Task: estimate the rev-vdW-DF2 result for O3 adsorbed on bare Ni(111) (coverage 1.20 per nm², reacted: split into 3 × O (on Ni), 2 O-O bonds opened) (remark: the same calculation in r2SCAN+rVV10 missed its lab check; other products may be lower).
Answer: reactive adsorption energy E<sub>ads</sub> vs. gas-phase adsorbate (more negative = stronger binding) -8.50 eV

Task: estimate the rev-vdW-DF2 result for HCOOH adsorbed on bare θ-TaN(0001), ending in Ta (coverage 1.12 per nm², reacted: split into CH2O (on Ta) and O (on Ta), 1 C-O bond opened) (remark: the same calculation in r2SCAN+rVV10 missed its lab check; the surface is metastable, as it has a lower form; other products may be lower).
Answer: reactive adsorption energy E<sub>ads</sub> vs. gas-phase adsorbate (more negative = stronger binding) -4.89 eV

Q: What does r2SCAN+rVV10 give for the SiH<sub>2</sub>I<sub>2</sub> adsorption complex on clean Ru(0001) (coverage 0.99 per nm², reacted: split into Si (on Ru), 2 × H (on Ru) and 2 × I (on Ru), 2 Si-H and 2 I-Si bonds opened) (remark: this method missed its lab check)?
A: The reactive adsorption energy E<sub>ads</sub> vs. gas-phase adsorbate (more negative = stronger binding) is -6.29 eV.

Task: estimate the ωB97M-V//r2SCAN+rVV10 result for AlMe3 adsorbed on amorphous SiO2 with 4.1 F per nm² (coverage 0.69 per nm², reacted: split into AlC2H6 (on F and O) and CH3 (on Si), 1 Al-C bond opened) (remark: not checked against measurements; one small patch, and a learned potential made the glass; counts from the monomer, though the vapour can be largely dimers; the surface is metastable, as it has a lower form; other products may be lower).
Answer: reactive adsorption energy E<sub>ads</sub> vs. gas-phase adsorbate (more negative = stronger binding) -2.21 eV